Calculated properties

(101) surface of α-cristobalite SiO2 with 4.9 Q³ silanols/nm², band of the bend of OH bonded to Hf and Si (mixed with the Si-O stretch of OH bonded to Si; bend of OH bonded to Si; the higher in wavenumber of 2 such; 2 modes per cell) at the reacting site before the step Hf-O-H* + SiCl4 → Hf-O-SiCl3* + HCl (earlier: HfCl4 binds at O-H and loses Cl as HCl, then H2O replaces the grafted group's Cl with OH, releasing HCl (three times)), A_cell = 1.6 nm² by r²SCAN+rVV10 -> contribution of the assigned motion to the band 36 %
adsorbate-free Ru(0001), band of the wag of CH2 bonded to C and three Ru (2 modes per cell) at the reacting site after the step ZnEt* → Zn* + Et* (earlier: ZnEt2 dissociates at its bond to Et), A_cell = 1.0 nm² by r²SCAN+rVV10 (remark: the product may have lower forms) -> contribution of the assigned motion to the band 68 %
amorphous InGaZnO4 slab bearing 6.9 OH per square nanometer of surface, band of the twist of SiH2 bonded to two O (one mode per cell) at the reacting site after the step O-SiH3* + H2O → O-SiH2(OH)* + H2 (earlier: SiH3(NiPr2) binds at O-H and loses NiPr2 as HNiPr2), A_cell = 1.2 nm² by r²SCAN+rVV10 (remark: one small patch, and a learned potential made the glass; the product may have lower forms) -> contribution of the assigned motion to the band 55 %
bare Si(001) slab with the (2×1) reconstruction, band of the symmetric Si-Cl stretch of Cl bonded to Si (mixed with the Si-Si stretch of SiH bonded to two Cl and Si; one mode per cell) at the reacting site after the step SiH2Cl2(g) → SiHCl2* + H* (at the two atoms of one dimer (bare Si and bare Si)), A_cell = 2.4 nm² by r²SCAN+rVV10 (remark: the product may have lower forms) -> contribution of the assigned motion to the band 59 %
Ir(111) with 0.25 ML of O in fcc hollows, (2×2), band of the twist of CH2 bonded to C and Ir (mixed with the twist of CH2 bonded to two C; wag of CH2 bonded to C and Ir; one mode per cell) at the reacting site after the step Ru(EtCp)2 → C14H17Ru* + H* (Ru(EtCp)2 dissociates at a C-H bond of an ethyl's CH3), A_cell = 1.0 nm² by r²SCAN+rVV10 (remark: the product may have lower forms) -> contribution of the assigned motion to the band 23 %
β-Si3N4(0001) surface terminated with 6.0 NH2 and 6.0 NH per nm², band of the twist of NH2 bonded to Hf and Si (mixed with the rock of NH2 bonded to Hf and Si; the 3rd highest in wavenumber of 3 such; one mode per cell) at the reacting site after the step N-H* + HfBr4 → N-HfBr3* + HBr, A_cell = 1.5 nm² by r²SCAN+rVV10 (remark: the product may have lower forms; less sure, as it couples to atoms that were held) -> contribution of the assigned motion to the band 40 %
bare Mo(110), band of the bend of CH bonded to two C and two Mo (mixed with the C-C stretch of CH bonded to two C and two Mo; the 6th highest in wavenumber of 7 such; 4 modes per cell) at the reacting site before the step C5H5* → C5H4* + H* (earlier: Cp is adsorbed alone), 1.1 nm² cell by r²SCAN+rVV10 -> contribution of the assigned motion to the band 60 %
hydroxylated monoclinic HfO2(-111), with 2.3 terminal OH and 2.3 bridging OH per nm², band of the antisymmetric Hf-O stretch of O bonded to three Hf and Mo (mixed with the Mo-O stretch of OH bonded to Hf and Mo; the 3rd highest in wavenumber of 3 such; one mode per cell) at the reacting site after the step O-MoF5* + H2O → O-MoF4(OH)* + HF (earlier: MoF6 binds at O-H and loses F as HF), 1.3 nm² cell by r²SCAN+rVV10 (remark: other bonds also changed, which the equation doesn't show; the product may have lower forms; less sure, as it couples to atoms that were held) -> contribution of the assigned motion to the band 27 %